Calculated properties

Crystal & System & Method & Remark & ΔE per adsorbed H$_{2}$O with respect to the clean film (negative when adsorption is favored) [eV] \\
\hline
T-phase (P42/nmc) ZrO$_{2}$ (100) film with 8 layers of metal ions and vacuum on both sides & indexed on a 3.6 × 3.6 × 5.2 Å cell, with 4 H2O taken up on each face per 37 Å² cell & PBEsol on r²SCAN+rVV10 geometries & the same calculation in r2SCAN+rVV10 missed its lab check; rough, as the bare film leaves this phase & -1.019 \\